{"compound": "ordered NbTe0.25S1.75", "space_group": "P3m1", "system": "[11-20]–[0001] shear strain: +3.38%", "method": "HSE06+D3(BJ)", "mean density of states in a window of roughly ±0.4 eV centred on EF [states/eV per atom]": 0.411}
{"compound": "Sr2Mg2ZnCu3Si4", "space_group": "Cm", "method": "DFT-r2SCAN", "mean density of states in a window of roughly ±0.4 eV centred on EF [states/eV per atom]": 0.372, "G_VRH [GPa]": 49.61, "VRH-averaged elastic modulus E [GPa]": 121.1, "Poisson's ratio νH in the Hill approximation": 0.220, "polycrystalline longitudinal sound velocity [km/s]": 5.605, "polycrystalline transverse sound velocity [km/s]": 3.358}
{"compound": "TaSn3SSe7", "space_group": "P3m1", "system": "-0.5% biaxial strain parallel to (0001)", "method": "r2SCAN+D3(BJ)", "mean density of states in a window of roughly ±0.4 eV centred on EF [states/eV per atom]": 0.203, "strain energy Es [meV atom⁻¹]": 0.541, "mean in-plane normal stress in the tension-positive convention [GPa]": -0.748}
{"compound": "Fe2TeS6", "space_group": "P42/mnm", "system": "at 5 GPa", "method": "DFT-r2SCAN", "mean density of states in a window of roughly ±0.4 eV centred on EF [states/eV per atom]": 0.506, "spin polarization ratio near the Fermi energy [%]": -20.82, "largest atomic spin magnetic moment [μ_B]": 1.834}
{"compound": "BaCaIr3Rh", "space_group": "R-3m", "method": "LAK", "mean density of states in a window of roughly ±0.4 eV centred on EF [states/eV per atom]": 0.912}
{"compound": "ordered V2NbMo0.5W0.5Te8", "space_group": "Amm2", "method": "DFT-HSE06", "mean density of states in a window of roughly ±0.4 eV centred on EF [states/eV per atom]": 0.289, "spin polarization ratio near the Fermi energy [%]": 23.44, "largest atomic spin magnetic moment [μ_B]": 1.678}
{"compound": "Ni3AgIn4", "space_group": "P4/mmm", "system": "P4/mmm configuration, 50% heteroatomic pairs", "method": "LAK", "mean density of states in a window of roughly ±0.4 eV centred on EF [states/eV per atom]": 0.387}
{"compound": "CaMnRuGe2", "space_group": "I-4m2", "system": "parallel spins", "method": "WC", "mean density of states in a window of roughly ±0.4 eV centred on EF [states/eV per atom]": 0.510, "spin polarization ratio near the Fermi energy [%]": -9.37, "largest atomic spin magnetic moment [μ_B]": 2.628}